Computed values

crystal	symmetry	case	theory	remark	result
monoclinic Li4Sr4As3P	Pm	at a pressure of 3 GPa	mBJ	-	hole eff. mass (directional harmonic avg.) 0.421 m_e
triclinic Pb5GeO8	P-1	under biaxial strain of -2% in the (001) plane	vdW-DF-cx	doubtful	hole eff. mass (directional harmonic avg.) 1.296 m_e
monoclinic YTaS4	P2/m	-	r2SCAN+D3(BJ)+SOC	-	hole eff. mass (directional harmonic avg.) 0.593 m_e
Ruddlesden-Popper Sr2TiO4	I4/mmm	+1.5% biaxial strain in the (001) plane	GGA-PBEsol	-	hole eff. mass (directional harmonic avg.) 1.481 m_e; strain energy Es 4.632 meV per atom; mean in-plane stress σ∥ (positive = tensile) 3.775 GPa